RPBE//rev-vdW-DF2 run on MoO2F2 adsorbed on Mo(110) precovered with 7.1 CH3 per nm², 1.12 nm² cell (remark: the same calculation in rev-vdW-DF2 missed its lab check on clean surfaces; it may split as it lands) finished: change in adsorption energy relative to the clean surface (positive = weaker binding) = 1.72 eV
DD-r2SCAN + one-dimensional multiphonon theory with HSE06 coupling run on diamond cubic Si, (B_{Si} + Al_{Si}) complex, spin state with total moment 1 μB for defect charge -1 and 0 μB for defect charge -2 (remark: the pair isn't bound at some charges; other routes probably dominate; such values missed their lab check badly, and real capture can be far faster) finished: direct multiphonon electron capture cross-section at 300 K, charge state -1 = 1.1e-20 cm²
r2SCAN ΔSCF on r2SCAN+rVV10 geometries run on hydroxylated α-Al2O3(0001) (15.3 bridging OH/nm²), O atom (in C4H10AlO3; bonded to 2 O) of the adsorbed product of the step O-AlEt2* + O3 → O-AlEt(CH2CH2-OOOH)* (earlier: AlEt3 monomer binds at O-H and loses Et as C2H6), adsorbed at an areal density of 0.73/nm² (remark: not checked against measurements; the product may have lower forms; less sure, as electrons probably drifted into a level that the hole pulls down) finished: O 1s binding energy shift referenced to O bonded to 2 O in the free O3 molecule = -8.19 eV, final-state part of the O 1s core-level shift relative to O bonded to 2 O in gas-phase O3 = -2.63 eV
r²SCAN run on RhSi (rhodium silicide) (Pnma, orthorhombic), Ag in solid solution, rich limits from the elemental reference phases or the onset of spontaneous vacancy formation, neglecting secondary compound phases (remark: not checked against measurements) finished: Q_int (equilibrium, Rh-rich, from the most stable site) = 3.19 eV, Q_int (equilibrium, Si-rich, from the most stable site) = 4.31 eV
r2SCAN+rVV10 run on La(iPrCp)3 adsorbed on α-cristobalite SiO2(101) with 4.9 single silanols per nm², undissociated, 0.61 molecules/nm² finished: maximum change in La–C bond length upon adsorption = 0.074 angstrom, largest Δr(C–C) upon adsorption = 0.013 angstrom
ωB97X-D3(BJ) run on TS(RhCl3 + PH3 → RhH(PH2)Cl3, gas-phase oxidative addition), singlet pathway (remark: spin-contaminated) finished: interatomic distance R(P-H) of the cleaving bond = 1.55 angstrom, MBO(P–H) for the breaking bond = 0.62, bond-forming Rh···P distance = 2.34 angstrom, MBO of the forming Rh–P bond = 0.69, bond-forming Rh···H distance = 1.73 angstrom, MBO of the forming Rh–H bond = 0.34
r2SCAN+rVV10 run on one Zr atom on free-standing monolayer 1H-MoSe2 with two neighbouring empty Se columns, where it lands finished: net Bader charge of Zr = 1.39 e, atomic moment of zirconium by Hirshfeld analysis = 0.00 Bohr magnetons, N↑ − N↓ = 0.0 Bohr magnetons, shortest Zr-Mo distance = 2.65 angstrom, shortest Zr-Se distance = 2.65 angstrom
r²SCAN run on InP (indium phosphide) (F-43m, cubic), F_i at the In-terminated core of the 30° Shockley partial, Burgers vector 1/6⟨112⟩, line along ⟨110⟩, glide plane (111), core structure: glide set, with its core atoms paired along the line, one defect per 16.7 Å of line finished: nearest-neighbour distance of F in the bulk, charge state -1 = 2.41 angstrom, Löwdin atomic charge on F in the bulk (q = -1) = -0.54 e
r²SCAN run on amorphous indium zinc oxide with an atomic In:Zn ratio of 1:1, O atom (of a hydroxyl; neighbours Zn at 2.06 Å (which has 5 O), Zn at 2.14 Å (6 O), In at 2.18 Å (6 O); H at 0.972 Å; 0.97 Å from the defect) at interstitial H (charge +1; as a hydroxyl; nearest metals Zn at 2.5 Å, Zn at 2.5 Å, Zn at 2.5 Å, In at 2.7 Å and In at 2.8 Å) (remark: such values missed their lab check; a learned potential made the glass; includes a lasting rearrangement of the glass) finished: ¹⁷O quadrupolar coupling constant C_Q = -6.44 MHz, electric-field-gradient (EFG) asymmetry η = 0.04
LAK on r2SCAN geometries run on a-In–Ga–Zn–O with cation ratio In:Ga:Zn = 1:1:2, O atom (bonded to 4 Zn; 2.90 Å from the defect) at an O vacancy holding one H (charge -1; as H on metal; the missing O was bonded to 1 In, 1 Ga and 2 Zn; nearest metals In at 2.0 Å, Zn at 2.0 Å, Zn at 2.1 Å, Ga at 2.2 Å and Zn at 3.4 Å) (remark: such values missed their lab check; a learned potential made the glass; metals trap two of the electrons, and in HSE06 such forms are almost never as stable as charge +1) finished: ¹⁷O quadrupolar coupling constant C_Q = 2.53 MHz
r²SCAN run on Al diffusion along the Σ5 (310)[001] symmetric tilt grain boundary in fcc Rh (remark: this method missed its lab check; may depend on the cell's width) finished: aluminum interstitial or interstitialcy migration barrier in the [001] direction = 1.57 eV
HSE run on alpha-Bi2Se3, Rh_{Bi} center (remark: this method missed its lab check) finished: only thermodynamically stable charge state = 0.00 e
DD-RSH-CAM run on tetragonal TiPbO3 (P4mm, tetragonal), Mo_{i} center finished: nearest-neighbour Mo–O distance, charge state +1 = 2.06 angstrom, nearest-neighbour Mo–O distance, charge state 0 = 2.06 angstrom
r2SCAN-D4//ωB97X-D3(BJ) run on gas-phase protolysis Co(tmeda)Cl2 + (CH3)2NNH2 → Co(CH3N(CH3)NH)(tmeda)Cl + HCl, tmeda: tetramethylethylenediamine (remark: the same calculation in ωB97M-V missed its lab check on transition metals' reaction enthalpies) finished: ΔH_rxn at 298 K = 102.4 kJ mol⁻¹
HSE06+D3(BJ) run on interstitial H near the interface of amorphous Al2O3 on SnO(001), 0.2 Å into the SnO layer from interface 1, coordination 1 O (q = +1) and 1 Sn (q = -1) (remark: one site in one model) finished: net spin moment of the cell at charge 0 = 1 Bohr magnetons, nearest-neighbor distance of the H atom, to Sn, charge state 0 = 1.871 angstrom, IAO partial charge on H (charge state 0) = -0.18 e, Hirshfeld spin on the main spin-bearing atom, Sn, q = 0 = 0.40 Bohr magnetons
GGA-PBEsol run on Be-Ti co-doped wurtzite AlN with 12.5% Be and 12.5% Ti on the cation sites, fully relaxed, one Al36Be6Ti6N48 SQS, uniform switching through the layered hexagonal (P6_3/mmc) structure (remark: not checked against measurements) finished: ferroelectric switching barrier = 114.5 meV per formula unit, total energy change on polarization reversal with the dopant configuration frozen = -0.6 meV per formula unit, ferroelectric polarization Ps along c, half of the total reversal 2P_s = 128.3 μC/cm²
LAK on r2SCAN geometries run on amorphous gallium zinc oxide with an atomic Ga:Zn ratio of 2:1, Ga atom (bonded to 5 O; to 4 O without the defect; 3.70 Å from the defect) at interstitial H (charge -1; as a hydroxyl; nearest metals Ga at 2.4 Å, Zn at 2.5 Å, Zn at 2.7 Å, Ga at 3.2 Å and Ga at 3.2 Å) (remark: such values missed their lab check; a learned potential made the glass; metals trap two of the electrons) finished: ⁷¹Ga NMR quadrupolar coupling parameter C_Q = -19.9 MHz
r2SCAN+rVV10 run on one Sr atom on unsupported 1T-PtSe2 monolayer with one missing Pt atom, at its adsorption site for approach from above (remark: the atom pulls one of the sheet's from its place) finished: net Bader charge of Sr = 1.50 e, atomic moment of strontium by Hirshfeld analysis = 0.00 Bohr magnetons, N↑ − N↓ = 0.0 Bohr magnetons, shortest Sr-Se distance = 2.87 angstrom
GGA-PBEsol run on isolated Nb adatom at the B-type step (triangular microfacet) on Pd(111) (remark: the adatom is metastable, as it's lower once it enters or rearranges the surface; the program warned about an electronic state) finished: distance to the closest Pd atom at the foot of the step = 2.42 angstrom, Bader charge at the step's foot = 1.26 e, absolute value of the Hirshfeld magnetic moment at the step's foot = 0.00 Bohr magnetons
CCSD(T)//ωB97X-D3(BJ) run on the gas-phase abstraction Si(CH3)3(N(CH3)2) + CF3 → Si(CH3)3(N(CH2)(CH3)) + CHF3 finished: ΔH_rxn at 298 K = -67.0 kJ mol⁻¹
GGA-PBEsol run on hydroxylated m-ZrO2(001) with 7.5 bridging OH/nm², band of the Hf-Cl stretch of Cl bonded to Hf (2 modes per cell) at the reacting site after the step O-H* + HfCl4 → O-HfCl3* + HCl, 1.1 nm² supercell (remark: such values missed their lab check in r2SCAN+rVV10; the product may have lower forms; less sure, as it couples to atoms that were held) finished: mean harmonic wavenumber weighted by IR intensity = 321 1/cm
HSE06 ΔSCF on r2SCAN geometries run on amorphous In-Zn oxide (In:Zn = 1:5), O atom (neighbours Zn at 1.94 Å (which has 4 O), Zn at 1.99 Å (4 O), In at 2.11 Å (5 O), In at 2.30 Å (5 O); 2.43 Å from the defect) at an O vacancy holding one H (charge +1; as H on metal; the missing O was bonded to 2 In and 2 Zn; nearest metals Zn at 2.0 Å, In at 2.2 Å, Zn at 2.3 Å, In at 2.4 Å and In at 2.8 Å) (remark: not checked against measurements; a learned potential made the glass; without the cell's charged background, about 0.2 eV higher per unit of positive charge) finished: O 1s chemical shift in binding energy, referenced to the average of all O sites in the defect-free film = 0.36 eV
r²SCAN run on HfO2 (Pca21), C on O's site, on the O site with 4 Hf neighbours at a mean 2.18 Å, net spin 0 μB at charge +4 and 1 μB at charge +3, in a metastable form at charge +4 (remark: it has rearranged away from the named sites; from an extrapolated curve; such barriers missed their lab check, and real ones can be far lower) finished: height of the crossing point above the initial-state minimum in the configuration coordinate diagram, electron capture at q = +4 = 1.00 eV
HISS run on 4H-SiC, (Si_{C} + Mg_{Si}) complex, on the quasi-cubic site of C and the quasi-cubic site of Si, net spin 1 μB at charge -1 and 0 μB at charge -2 (remark: the pair isn't bound at some charges; such barriers missed their lab check, and real ones can be far lower) finished: height of the crossing point above the initial-state minimum in the configuration coordinate diagram, electron capture at q = -1 = 0.24 eV, ΔEb for e⁻ capture (Marcus), initial charge state -1 = 0.24 eV
harmonic transition-state theory on r2SCAN+rVV10//rev-vdW-DF2 run on HCOOH* decomposition to CHOH* + O* over Ir(111) in the presence of coadsorbed ethylcyclopentadienyl (EtCp) at 1.2 nm⁻², 1.61 nm² surface supercell (remark: the same calculation in rev-vdW-DF2 missed its lab check on clean surfaces' barriers; any barrier to entering the layer is left out) finished: log10 γ (reaction probability per gas-phase collision with the surface, no blocking by the layer, 300 °C) = -3.9
HSE06-D3(BJ)//r2SCAN+rVV10 run on ScF3(100) at its fivefold site, reaction Sc* + 3 F* + 2 N2H4(g) → Sc vacancy + ScF3(N2H4)2(g) at a top Sc atom (originally bonded to 5 F), 1.62 nm² cell (remark: not checked against measurements; includes a rearrangement of the surface; the vacancy's form may be peculiar to r2SCAN+rVV10) finished: overall energy of reaction per atom etched = 3.22 eV
LAK on r2SCAN geometries run on ZnTe (space group F-43m) doped with 2.8×10²⁰ cm⁻³ N occupying 1.56% of the Te sublattice, ordered neutral dopants, r2SCAN+rVV10 lattice parameters of the pristine host, spin-orbit coupling neglected (remark: the same calculation in HSE06 missed its lab check) finished: calculated change in Eg on adding as many holes to the undoped host in jellium = 0.001 eV, increase in the optical gap ΔEg,opt (undoped host, equal hole density in jellium) = 0.193 eV, optical effective mass of the undoped host with the same number of holes in a jellium background = 0.518 m0, unscreened plasma frequency ħω_p (undoped host, same hole density, compensating jellium) = 0.860 eV
DD-PBE0 on HSE06 geometries run on wurtzite AlN (P63mc), Os on Al's site, charge 0, spin 1/2, about Cs symmetry, nucleus: Al with 4 N at 1.86 to 1.89 Å, 3.12 Å from the atom with the most spin, mean of 2 alike finished: aluminum-27 nuclear quadrupole coupling eQV_zz/h = -2.14 MHz, N↑ − N↓ in the atom's Voronoi cell = 0.012 electrons
r2SCAN with semicore states run on amorphous indium zinc oxide with an atomic In:Zn ratio of 5:1, In atom (bonded to 6 O at 2.11 to 2.45 Å), defect-free, melt-quenched sample 4 (remark: such values missed their lab check, which had only other elements; a learned potential made the glass) finished: ¹¹⁵In C_Q = -166 MHz
LAK on r2SCAN geometries run on a-In–Ga–Zn–O with cation ratio In:Ga:Zn = 1:4:1, Ga atom (bonded to 4 O; 4.00 Å from the defect) at an O vacancy (charge +2; the missing O was bonded to 3 Ga; nearest metals Ga at 1.7 Å, Ga at 2.3 Å, Ga at 2.3 Å, Ga at 3.4 Å and Ga at 3.6 Å) (remark: such values missed their lab check; a learned potential made the glass) finished: ⁷¹Ga NMR quadrupolar coupling parameter C_Q = 12.7 MHz
r²SCAN run on ordered Ga0.25Al0.75P (P-43m, cubic), Ta_{i} center, ordered phase of the alloy finished: QTAIM charge of the Ta atom with the defect in the +3 charge state = 1.15 e, QTAIM charge of the Ta atom with the defect in the +2 charge state = 0.91 e, QTAIM charge of the Ta atom with the defect in the +1 charge state = 0.78 e, QTAIM charge of the Ta atom with the defect in the 0 charge state = 0.50 e, QTAIM charge of the Ta atom with the defect in the -1 charge state = 0.25 e
r²SCAN run on an O vacancy with added H near the interface of amorphous La2O3 on amorphous SiO2, 1.8 Å into the amorphous La2O3 from interface 1 (remark: one site in one model; the defect moves or rebonds away from this site; a lower structure may be missing; the passivant doesn't stay bonded at the defect; a nearby site is lower; a lower state of another sort isn't counted; includes a wider rearrangement of the stack; an unsure charge correction; not checked against measurements) finished: energy required to remove the H atom to a free neutral atom at fixed defect charge +2 = 1.08 eV